Calculated properties

formula  space group  system  theory  remark  result
clean m-HfO$_2$($\bar{1}$11)  -  F atom (bonded to Hf of the surface) of reacted SF4 (split into F3S (on Hf and O) and F (on Hf)), coverage 0.76 per nm²  r²SCAN ΔSCF on r²SCAN+rVV10 geometries  not checked against measurements; other products may be lower  F 1s core-level shift vs. the mean of the 4 F atoms bonded to S in gas-phase SF$_4$ -4.60 eV; initial-state contribution to the F 1s core-level shift relative to F bonded to S in gaseous SF$_4$, a mean over 4 such atoms -2.84 eV; screening-induced part of the F 1s core-level shift relative to the average of 4 F atoms bonded to S in free SF$_4$ molecules -1.76 eV
amorphous Al2O3 on amorphous In3GaZn2O8  -  O atom (bonded to 1 Al at 1.73 Å, 1 Zn at 1.94 Å and 1 In at 2.06 Å; 2.8 Å from the defect's centre; 0.2 Å into the amorphous In3GaZn2O8 from the interface) at an O vacancy with added H (charge +1; 0.8 Å into the amorphous In3GaZn2O8 from the interface) in a stack  r²SCAN ΔSCF on HSE06 geometries  atoms' shifts narrowly missed their lab check; one small model of the interface  ΔBE (O 1s, same atom, with defect minus without) 0.13 eV
Ga at the coincidence interface of Cu(111) with Ti-terminated TiN(111)  -  substituting on the most compressed Cu site, one solute atom per 0.66 nm², matched at 4:3 surface cells, rotated by 30°, TiN strained by -2.4% and -2.4%  r2SCAN  not checked against measurements; an idealized interface, with no sites tried inside the TiN  E$_{seg}$ relative to a substitutional site in bulk Cu (negative if bound) -0.02 eV
C  Fd-3m  B on C's site next to S on C's site, charge 0, spin 1/2, about Cs symmetry, nucleus: C with 3 C at 1.51 to 1.54 Å and 1 S at 1.76 Å, 1.76 Å from the atom with the most spin  r²SCAN on HSE06 geometries  in a test radical the isotropic part was over 25% off the all-electron value  ¹³C isotropic hyperfine parameter a$_{iso}$ 126 MHz; axial component b of the carbon-13 hyperfine tensor (A∥ = a + 2b) 6.61 MHz
low-cristobalite SiO$_2$(101) carrying 4.9 single (Q³) SiOH groups per 100 Å²  -  reaction O-SiHCl2* + NH3 → O-SiCl2(NH2)* + H2 (co-reactant's ligand exchange; following O-H* + SiHCl3 → O-SiHCl2* + HCl; the grafted Si is bonded to one O of the surface), 1.63 nm² cell  HSE06-D3(BJ)//r²SCAN+rVV10  -  lowest unoccupied energy level of the product slab with respect to vacuum, without any gaseous by-product -1.29 eV
amorphous In-Ga-Zn oxide (In:Ga:Zn = 2:1:3)  -  In atom (bonded to 5 O at 2.05 to 2.28 Å), defect-free, quenched sample 4  r2SCAN  such values missed their lab check, which had only other elements; a learned potential made the glass  ¹¹⁵In NMR quadrupolar coupling parameter C_Q -242 MHz; quadrupolar asymmetry parameter η$_Q$ 0.20
a-SiOCN containing 11 at.% H (Si$_{40}$O$_{40}$N$_{18}$C$_{10}$H$_{14}$ cell)  -  reaction Si-O + H2S → Si-SH + H-O of one molecule with one Si-O bond, lowest found in a search over such bonds  r²SCAN+rVV10  this method missed its lab check on reaction energies; the glass is a bond-switching model  energy of the product minus that of the free molecule plus the empty glass -0.25 eV
NbN  #225  in shear on (111) along [-1-12], other stresses relaxed  r2SCAN  in r2SCAN the structure is unstable, or nearly so, even before it's strained  shear stress (true) at 21% applied shear strain 21.9 GPa; shear stress (true) at 24.5% applied shear strain 23.8 GPa; shear stress (true) at 28% applied shear strain 25.0 GPa; shear stress (true) at 29.9% applied shear strain 25.2 GPa; shear stress (true) at 31.5% applied shear strain 25.1 GPa; shear stress (true) at 33.2% applied shear strain 24.5 GPa
hexagonal La$_2$O$_3$  #164  zirconium–vacancy defect pair (Zr$_{\mathrm{La}}$–V$_{\mathrm{O}}$), charge +2, spin 1/2, on the O site with 4 La at a mean 2.39 Å, about C3v symmetry, nucleus: O with 1 Zr at 2.14 Å and 3 La at 2.40 to 2.49 Å, 2.4 Å from the atom with the most spin, mean of 3 alike  r²SCAN on HSE06 geometries  -  ¹⁷O NQCC -0.74 MHz; atomic spin population (Voronoi partitioning) 0.039 electrons
CH$_2$CHCC* → CHCHCC* + H* on the Si/Ti-terminated C54-TiSi$_2$(131) surface (lattice parameters a < b < c)  -  -  rev-vdW-DF2  -  carbon-hydrogen distance in the activated complex (bond being broken) 1.53 Å; magnitude of the TS imaginary frequency with the slab atoms held fixed 812 cm-1; net Bader charge on the adsorbate in the activated complex -2.98 e; ZPE difference between transition state and initial state -0.14 eV
HfN  #225  vacancy-assisted osmium migration, on N's site, paired with a vacancy of N  PBEsol on r²SCAN geometries  the same calculation in r2SCAN missed its lab check  diffusion activation energy at constant vacancy concentration 3.16 eV
gaseous SiCl4(PMe3)  -  name: tetrachloro(trimethylphosphine)silicon  binary-encounter-Bethe (BEB) theory on Hartree-Fock orbitals with an ωB97M-V threshold  this method missed its lab check  total electron-impact ionization cross section at the peak 26.5 Å²
fully OH-passivated Si(111) (one group on each first-layer atom)  -  band of the Si-O stretch of O bonded to Mo and Si (mixed with the Mo-O stretch of O bonded to Mo and Si; motion of the slab's own bonds; one mode per cell) at the reacting site after the step O-H* + MoO2Cl2 → O-MoO2Cl* + HCl, 1.2 nm² cell  rev-vdW-DF2  not checked against measurements; an idealized termination; the product may have lower forms  IR band intensity per simulation cell (electric field along the surface normal) 1.9 km/mol
a-InGaZnO$_4$ obtained at a quenching rate of 3 K ps⁻¹  -  O atom (bonded to 1 In, 1 Ga and 1 Zn; 3.92 Å from the defect) at interstitial H (charge +1; as a hydroxyl; nearest metals Ga at 2.5 Å, In at 2.7 Å, Ga at 2.9 Å, In at 3.1 Å and Zn at 3.1 Å)  LAK on r²SCAN geometries  such values missed their lab check; a learned potential made the glass  ¹⁷O quadrupolar coupling constant C_Q 4.69 MHz
intergranular diffusion of B along the Σ5 (310)[001] symmetrical tilt boundary in fcc Rh  -  -  RPBE  the same calculation in r2SCAN missed its lab check  total activation energy for diffusion along [001] 1.05 eV; total activation energy for diffusion along [1$\bar{3}$0] 0.89 eV; change in diffusion activation energy from bulk to boundary (direction of lowest activation energy) -1.15 eV; Q$_{gb}$,min − Q$_{bulk}$ + E$_{seg}$ -2.08 eV
a single Re adatom on bare GaN(10-10)  -  -  transition-state theory on PBEsol with r²SCAN+rVV10's prefactor  the same calculation in r2SCAN+rVV10 missed its lab check on barriers; the adatom is metastable, as it's lower once it enters or rearranges the surface; assumes that the spin changes freely along the path  surface-diffusion hop rate per path, lowest-barrier direction, 25 °C 2.3e-08 s⁻¹; surface-diffusion hop rate per path, lowest-barrier direction, 100 °C 0.00030 s⁻¹; surface-diffusion hop rate per path, lowest-barrier direction, 250 °C 15 s⁻¹; surface-diffusion hop rate per path, lowest-barrier direction, 400 °C 5900 s⁻¹
Al(CH$_3$O)Cl$_2$···CH$_3$OH precursor complex on the gas-phase protolysis pathway to Al(CH$_3$O)$_2$Cl + HCl  -  singlet  PBE0-D3(BJ)//ωB97X-D3(BJ)  not checked against measurements  H(298 K) − ΣH(free reactants, 298 K) -118.4 kJ mol⁻¹
MoP  #187  WC-type structure, in shear on (0001) along [2-1-10], other stresses relaxed  r2SCAN  past the first instability in r2SCAN  effective elastic constant of the slowest sound wave at shear strain γ = 24.5% -90.0 GPa
a-GaZnO (Ga:Zn = 1:1)  -  O atom (bonded to 1 Ga and 3 Zn; 3.99 Å from the defect) at an O vacancy holding one H (charge -1; as H on metal; the missing O was bonded to 1 Ga and 2 Zn; nearest metals Zn at 1.5 Å, Zn at 2.1 Å, Ga at 2.7 Å, Ga at 2.9 Å and Ga at 3.4 Å)  r2SCAN  not checked against measurements; a learned potential made the glass; metals trap two of the electrons; without the cell's charged background, about 0.2 eV higher per unit of positive charge; with the core hole its sign may differ  O 1s binding energy shift without final-state effects, relative to the O average in the defect-free film -0.11 eV; initial-state O 1s core-level shift (CLS) from the same atom's binding energy in the pristine structure 0.05 eV
Hf(NH$_2$)$_2$I$_2$···NH$_3$ precursor complex on the gas-phase protolysis pathway to Hf(NH$_2$)$_3$I + HI  -  singlet  ωB97X-D3(BJ)  -  molar entropy at 298 K and 1 bar referenced to the isolated reactants -148.3 J/(mol K); Hirshfeld partial charge summed over the first reactant's atoms -0.23 e
a-InGaO (In:Ga = 1:5)  -  O atom (of a hydroxyl; neighbours Ga at 1.87 Å (which has 4 O), In at 2.19 Å (5 O); H at 0.999 Å; 1.0 Å from the defect) at interstitial H (charge +1; as a hydroxyl; nearest metals Ga at 2.4 Å, In at 2.6 Å, Ga at 2.7 Å, Ga at 2.9 Å and Ga at 3.0 Å)  r2SCAN  not checked against measurements; a learned potential made the glass; without the cell's charged background, about 0.2 eV higher per unit of positive charge; with the core hole its sign may differ  O 1s binding energy shift without final-state effects, relative to the O average in the defect-free film 0.72 eV; initial-state O 1s core-level shift (CLS) from the same atom's binding energy in the pristine structure 0.84 eV
reaction of Hf(OH)$_3$I with H$_2$O to form Hf(OH)$_4$ and HI in the gas phase  -  -  PW6B95-D3(BJ)//ωB97X-D3(BJ)  the same calculation in ωB97M-V missed its lab check on activation energies; the saddle lies below the separated products  H(TS) − H(separated reactants) at 298 K on the singlet (S = 0) surface 21.4 kJ mol⁻¹
TiCl$_3$(CH3C(NCH3)2) + e⁻ → TiCl$_3$ + [CH3C(NCH3)2]⁺ (rearranged) + 2 e⁻, gas phase  -  Me-amd: N,N'-dimethylacetamidinato  ωB97M-V//ωB97X-D3(BJ)  not checked against measurements  0 K thermochemical threshold energy 11.53 eV
BaTiO$_3$-based perovskite alloy with 4 La on the Ba sublattice and 4 Sc on the Ti sublattice per 8 formula units  -  one quasi-random cell, stress-free, space group Cc, pseudocubic axes a ≤ b ≤ c  PBEsol on r²SCAN+rVV10 geometries  not checked against measurements  mean O Born charge Z* parallel to a -2.87 e; ⟨Z*$_{bb}$⟩ of O -2.87 e; mean cc component of the Born effective charge tensor of O -2.94 e